Crystal; Symmetry; Theory; Remark; Highest-frequency Γ mode without LO–TO splitting [1/cm]
tetragonal FeCo4; I4/mmm; PBE; without LO-TO splitting; 284